Calculated properties

formula; space group; theory; cell volume per atom [Å³/atom]
Nb3C2; R-3c; PET-OMat-S (machine-learned potential); 13.2
Ca2MgMoO6; Fm-3m; HSE06; 11.7
Al3NiPt; P3m1; r²SCAN; 14.8
GaSc2N3; Imm2; HSE06; 13.4